{"compound": "MgCdPb2O4", "space_group": "Pm", "method": "GGA-PBE", "remark": "doubtful", "mh* (harmonic average over directions) [m0]": 2.709}
{"compound": "KYO2", "space_group": "R-3m", "method": "GGA-PBEsol", "mh* (harmonic average over directions) [m0]": 1.028}
{"compound": "ordered HfS1.75Se0.25", "space_group": "P3m1", "method": "GGA-PBEsol", "mh* (harmonic average over directions) [m0]": 0.290}
{"compound": "CSiO4", "space_group": "I41md", "method": "PBEsol+D3", "mh* (harmonic average over directions) [m0]": 1.905}
{"compound": "NaAuC2N2", "space_group": "R-3", "system": "at 5 GPa", "method": "optB88-vdW", "remark": "doubtful", "mh* (harmonic average over directions) [m0]": 0.165}
{"compound": "Sc2Ge2S5", "space_group": "P-3m1", "method": "DFT-LDA", "mh* (harmonic average over directions) [m0]": 0.536}
{"compound": "Sb3AsS3", "space_group": "R3m", "system": "in the unit cell of Tl3AsS3", "method": "rSCAN", "mh* (harmonic average over directions) [m0]": 0.561}
{"compound": "CdAlGaTe4", "space_group": "I-4", "method": "LAK", "mh* (harmonic average over directions) [m0]": 0.344}